Calculations on chlorine at the oxygen position in beta-Ga2O3 [C2/m] (+1 charged defect at the 3-coordinated O site linking two Ga-centered octahedra) with HSE06 yield a d(Cl–Ga) to the closest Ga atom of 2.27 Å, a bond-stretching force constant k between Cl and its nearest Ga neighbor of 5.4 eV/Å², an interatomic distance r(Cl–Ga) to the 2nd through 3rd closest Ga atoms of 2.38 Å and a bond-stretching force constant between chlorine and each of its 2nd to 3rd closest gallium atoms of 3.1 eV/Å².